Calculated properties

| compound | case | theory | remark | E<sub>B</sub>(Mo 3d5/2) (E<sub>F</sub> = 0, calibrated to one experimental line) [eV] | Mo 3d5/2 relative binding energy (substrate line set to zero) [eV] |
|---|---|---|---|---|---|
| bare Mo(110) slab | surface Mo atom (bonded to 10 Mo, and to Mg of the adsorbate; 0.1 Å below the adsorbate-free surface's top heavy atom; one of 2 alike) beside intact adsorbed MgCp2, coverage 0.89 × 10¹⁴ cm⁻² | PBEsol ΔSCF on r2SCAN+rVV10 geometries | its lab check passed, but had no case like this; partly dissociated, with a bond stretched by over 18% | 227.46 | -0.43 |